Crystal & Space group & Method & Electronic DOS at the Fermi energy [per eV per atom] \\
\hline
La2PdAu & Amm2 & r²SCAN & 0.93 \\
Sc4Bi3Se (scandium bismuth selenide) & Cmmm, orthorhombic & r²SCAN+rVV10 & 0.33 \\
Zr3Ir2PdZnGa2 & Amm2, orthorhombic & r²SCAN & 0.44 \\
Ta-Pd compound TaPd5 & Cmmm, orthorhombic & r²SCAN & 0.47 \\
Sc6Cu5Ag & Cmmm & r²SCAN & 0.64 \\
CaBiO3 & Pnma & r²SCAN & 0.18 \\
Zr-Rh-Ga compound Zr6Rh7Ga16 & Fm-3m, cubic & r²SCAN & 0.56 \\
V4WRh & C2/m & r²SCAN & 0.57 \\
LaMg2GeSi & I4mm & r²SCAN & 0.44 \\
V-Pd-Hg compound VPd6Hg & P4/mmm, tetragonal & r²SCAN & 0.61 \\
Ni-Co-Ga compound Ni2CoGa & C2/m, monoclinic & r²SCAN & 0.63 \\
Sc2PdGe (scandium palladium germanide) & Fm-3m, cubic & r²SCAN & 0.53 \\
Ti3NbIn2N2 & P3m1 & r²SCAN & 0.54 \\
ordered Cs1.5Na0.5US3 & C2/m, monoclinic & r²SCAN+rVV10 & 0.16 \\
Pd4AlGe & Pmc21 & r²SCAN & 0.22 \\
SrIr2GeSi & P4/nmm & r²SCAN & 0.45 \\
ordered LaCuSn0.5Si0.5 & P-6m2, hexagonal & r²SCAN & 0.38 \\
Mg-Mo-Rh compound MgMoRh2 & P4/mmm, tetragonal & r²SCAN & 0.62 \\
Pd-Cu-In compound Pd3Cu3In2 & Pmmm, orthorhombic & r²SCAN & 0.27 \\
GdPdSi (gadolinium palladium silicide) & Pmmn, orthorhombic & r²SCAN & 0.32 \\
La-Sc-In compound LaSc2In2 & P4/mbm, tetragonal & r²SCAN & 0.86 \\
Rh2PdB2 (rhodium palladium boride) & Cc, monoclinic & r²SCAN & 0.30 \\
VZn2 & Cmcm & r²SCAN & 0.36 \\
AgBi2SnS5 (silver bismuth tin sulfide) & Cmc21, orthorhombic & r²SCAN+rVV10 & 0.27 \\
Sr-Pd-Sn compound Sr4PdSn & C2/c, monoclinic & r²SCAN & 0.55 \\
Cr-Ru-Ir compound CrRu2Ir & P4/mmm, tetragonal & r²SCAN & 1.18 \\
Zr3CP & Cmcm, orthorhombic & r²SCAN & 0.38 \\
La-Ni-Zn compound LaNi4Zn & F-43m, cubic & r²SCAN & 0.46 \\
HfIrGe (hafnium iridium germanide) & P-62m, hexagonal & r²SCAN & 0.13 \\
Pd-Au-Bi compound Pd3Au2Bi & P-3m1, trigonal & r²SCAN & 0.40 \\
Pt-Cu-Au compound Pt5Cu6Au & Cmmm, orthorhombic & r²SCAN & 0.49 \\
La2Ni4BiSb3 (lanthanum nickel bismuth antimonide) & P-4m2, tetragonal & r²SCAN & 0.46 \\